compound & system & method & remark & result \\
\hline
clean Cu(111) & reaction [C2H3O2]* + Hf(NMe2)4 → NMe2* + [C2H3O2]Hf(NMe2)3* (Hf(NMe2)4 = tetrakis(dimethylamido)hafnium) at a full inhibitor layer of acetic acid (bound by AcOH → C2H3O2* + ½ H2; 6.7 per nm²), less one molecule per cell,, surface cell area 1.48 nm², p = 10 Pa & transition-state theory on optB88-vdW//r²SCAN+rVV10 & not checked against measurements; from a constrained structure, not a true saddle; the top may be a constrained point on the way into the layer; with estimated vibrations & Arrhenius E$_a$ of the reaction from the adsorbed state at 250 °C 0.46 eV; log10 of the rate constant from the adsorbed state in s⁻¹ at 250 °C 5.5; log10 k$_r$ (reverse reaction, k$_r$ in s⁻¹) at 250 °C 9.1; log10 of the one-way (forward) rate per site in s⁻¹ at 250 °C, with no reverse reaction -1.2 \\
a-Si$_3$N$_4$ with 4.3 NH$_2$/nm² and 4.3 NH/nm² & reaction N-H* + TiI4 → N-TiI3* + HI, surface cell area 1.16 nm², p = 10 Pa & transition-state theory on r²SCAN+rVV10 & this method missed its lab check on sticking probabilities; its edge-sharing tetrahedra may be unusually reactive; one patch of a glass that a learned potential made; the slab has a lower form & Arrhenius E$_a$ of the reaction from the adsorbed state at 250 °C 0.45 eV; lg(A/s⁻¹) for the forward reaction of the adsorbed reactant, T = 250 °C 11.3; log10 of the rate constant from the adsorbed state in s⁻¹ at 250 °C 6.9; log10 of the reaction probability at 250 °C -0.2 \\
amorphous SiO$_2$ surface with an OH density of 4.1 nm⁻² & reaction O-H* + MoO2Br2 → O-MoO2Br* + HBr, surface cell area 1.45 nm², p = 10 Pa & transition-state theory on optB88-vdW//r²SCAN+rVV10 & r2SCAN+rVV10 missed its lab check on sticking probabilities; one patch of a glass that a learned potential made; the slab has a lower form & Arrhenius E$_a$ of the reaction from the adsorbed state at 250 °C 0.95 eV; log10 of the rate constant from the adsorbed state in s⁻¹ at 250 °C 3.4; log10 k$_r$ (reverse reaction, k$_r$ in s⁻¹) at 250 °C 9.2; log10 of the reaction probability at 250 °C -5.2 \\
clean Ru(0001) & reaction Ru(EtCp)2 → C14H17Ru* + H* (by C-H scission; Ru(EtCp)2 = bis(ethylcyclopentadienyl)ruthenium) at a full inhibitor layer of hexafluoroacetylacetone (enol) (bound by Hhfac → C5HO2F6* + ½ H2; 2.5 per nm²), surface cell area 1.57 nm², p = 10 Pa & transition-state theory on rev-vdW-DF2//r²SCAN+rVV10 & not checked against measurements; the inhibitors move aside, over an unknown barrier; with estimated vibrations & Arrhenius E$_a$ of the reaction from the adsorbed state at 250 °C 0.72 eV; log10 of the rate constant from the adsorbed state in s⁻¹ at 250 °C 5.9; log10 k$_r$ (reverse reaction, k$_r$ in s⁻¹) at 250 °C 6.5; log10 of the reaction probability at 250 °C -7.5 \\
amorphous WO3 with 4.1 OH per nm² (a model of tungsten's native oxide) & reaction O-H* + Ru(EtCp)2 → O-Ru(EtCp)* + EtCpH (Ru(EtCp)2 = bis(ethylcyclopentadienyl)ruthenium) at a full inhibitor layer of butylphosphonic acid (bound by BuPO3H2 + OH* → PC4H10O3* + H2O; 1.4 per nm²), less one molecule per cell,, 1.46 nm² cell, gas at 10 Pa & transition-state theory on optB88-vdW//r²SCAN+rVV10 & not checked against measurements; from a constrained structure, not a true saddle; one patch of a glass that a learned potential made; with estimated vibrations & Arrhenius E$_a$ of the reaction from the adsorbed state at 250 °C 1.07 eV; log10 of the rate constant from the adsorbed state in s⁻¹ at 250 °C 2.9; log10 k$_r$ (reverse reaction, k$_r$ in s⁻¹) at 250 °C 12.2; log10 of the reaction probability at 250 °C -2.0 \\
clean W(110) & reaction [C2H3O2]* + Mo(cht)(CO)3 → [C2H3O2]Mo(cht)(CO)2* + CO (Mo(cht)(CO)3 = tricarbonyl(cycloheptatriene)molybdenum) at a full inhibitor layer of acetic acid (bound by AcOH → C2H3O2* + ½ H2; 7.4 per nm²), surface cell area 1.48 nm², p = 10 Pa & transition-state theory on rev-vdW-DF2//r²SCAN+rVV10 & not checked against measurements; an unconfirmed saddle; with estimated vibrations & Arrhenius E$_a$ of the reaction from the adsorbed state at 250 °C 1.63 eV; log10 of the rate constant from the adsorbed state in s⁻¹ at 250 °C -6.3; log10 k$_r$ (reverse reaction, k$_r$ in s⁻¹) at 250 °C 9.4; log10 of the reaction probability at 250 °C -19.9 \\
bare (100) face of TiN & reaction RuO4 → RuO3* + O* at a full inhibitor layer of CF3COOH (bound by CF3COOH → C2O2F3* + ½ H2; 5.6 per nm²), less one molecule per cell,, surface cell area 1.78 nm², p = 10 Pa & transition-state theory on rev-vdW-DF2//r²SCAN+rVV10 & not checked against measurements; with estimated vibrations & Arrhenius E$_a$ of the reaction from the adsorbed state at 250 °C 1.04 eV; log10 of the rate constant from the adsorbed state in s⁻¹ at 250 °C 3.2; log10 k$_r$ (reverse reaction, k$_r$ in s⁻¹) at 250 °C 10.1; log10 of the one-way (forward) rate per site in s⁻¹ at 250 °C, with no reverse reaction 3.1 \\
amorphous Al$_2$O$_3$ surface with an OH density of 7.2 nm⁻² & reaction [C5H7O2]* + Mo(cht)(CO)3 → [C5H7O2]Mo(cht)(CO)2* + CO (Mo(cht)(CO)3 = tricarbonyl(cycloheptatriene)molybdenum) at a full inhibitor layer of acetylacetone (enol) (bound by Hacac + OH* → C5H7O2* + H2O; 3.6 per nm²), surface cell area 1.11 nm², p = 10 Pa & transition-state theory on HSE06-D3(BJ)//r²SCAN+rVV10 & not checked against measurements; an unconfirmed saddle; one patch of a glass that a learned potential made; the slab has a lower form; with estimated vibrations & Arrhenius E$_a$ of the reaction from the adsorbed state at 250 °C 1.74 eV; log10 of the rate constant from the adsorbed state in s⁻¹ at 250 °C -4.9; log10 k$_r$ (reverse reaction, k$_r$ in s⁻¹) at 250 °C 10.1; log10 of the reaction probability at 250 °C -17.8 \\
OH-covered m-HfO$_2$($\bar{1}$11) (terminal hydroxyls: 2.3 nm⁻², bridging hydroxyls: 2.3 nm⁻²) & reaction O-H* + Hf(NMe2)4 → O-Hf(NMe2)3* + HNMe2 (Hf(NMe2)4 = tetrakis(dimethylamido)hafnium), surface cell area 1.31 nm², p = 10 Pa & transition-state theory on ωB97M-V//r²SCAN+rVV10 & r2SCAN+rVV10 missed its lab check on sticking probabilities & Arrhenius E$_a$ of the reaction from the adsorbed state at 250 °C 0.23 eV; log10 of the rate constant from the adsorbed state in s⁻¹ at 250 °C 10.5; log10 k$_r$ (reverse reaction, k$_r$ in s⁻¹) at 250 °C 10.5; log10 of the reaction probability at 250 °C 0.0 \\
amorphous Ta2O5 with 4.7 OH per nm² & reaction O-H* + Ru(dmpd)2 → O-Ru(dmpd)* + Hdmpd (Ru(dmpd)2 = bis(2,4-dimethylpentadienyl)ruthenium), 1.27 nm² cell, gas at 10 Pa & transition-state theory on rev-vdW-DF2//r²SCAN+rVV10 & this method missed its lab check on sticking probabilities; a higher saddle may lie on the way; an upper limit; one patch of a glass that a learned potential made; the slab has a lower form & Arrhenius E$_a$ of the reaction from the adsorbed state at 250 °C 0.35 eV; log10 of the rate constant from the adsorbed state in s⁻¹ at 250 °C 9.2; log10 of the reaction probability at 250 °C -1.1 \\
clean Mo(110) & reaction [C6H5N]H* + Mo(NtBu)2(NMe2)2 → [C6H5N]Mo(NtBu)2(NMe2)* + HNMe2 (Mo(NtBu)2(NMe2)2 = bis(tert-butylimido)bis(dimethylamido)molybdenum) at a full inhibitor layer of aniline (bound by aniline → C6H6N* + ½ H2; 2.6 per nm²), surface cell area 1.54 nm², p = 10 Pa & transition-state theory on rev-vdW-DF2//r²SCAN+rVV10 & not checked against measurements; from a constrained structure, not a true saddle; with estimated vibrations & Arrhenius E$_a$ of the reaction from the adsorbed state at 250 °C 1.53 eV; log10 of the rate constant from the adsorbed state in s⁻¹ at 250 °C -5.2; log10 k$_r$ (reverse reaction, k$_r$ in s⁻¹) at 250 °C 8.8; log10 of the reaction probability at 250 °C -18.7 \\
Si(100)-2×1:H, with a single H on every dimer atom & reaction [C4H9O3P]H* + HfCl4 → [C4H9O3P]HfCl3* + HCl at a full inhibitor layer of butylphosphonic acid (bound by BuPO3H2 + H* → PC4H10O3* + H2; 5.1 per nm²), surface cell area 1.18 nm², p = 10 Pa & transition-state theory on ωB97M-V//r²SCAN+rVV10 & not checked against measurements; from a constrained structure, not a true saddle; the products lie above the transition state; with estimated vibrations & Arrhenius E$_a$ of the reaction from the adsorbed state at 250 °C 1.61 eV; log10 of the rate constant from the adsorbed state in s⁻¹ at 250 °C -3.2; log10 of the reaction probability at 250 °C -16.9 \\
hydroxylated monoclinic ZrO2(-111), with 4.5 bridging OH per nm² & reaction C4H9S* + H2 → BuSH + H* at a full inhibitor layer of butanethiol (bound by BuSH + OH* → C4H9S* + H2O; 3.0 per nm²), 1.33 nm² cell, gas at 10 Pa & transition-state theory on rev-vdW-DF2//r²SCAN+rVV10 & r2SCAN+rVV10 missed its lab check on layers' densities and losses; a higher saddle may lie on the way; the reference surface relaxed to a lower form; the surface rearranged as it relaxed & Arrhenius E$_a$ of the reaction from the adsorbed state at 250 °C 0.81 eV; log10 of the rate constant from the adsorbed state in s⁻¹ at 250 °C 4.5; log10 k$_r$ (reverse reaction, k$_r$ in s⁻¹) at 250 °C 12.4; log10 of the reaction probability at 250 °C -14.6 \\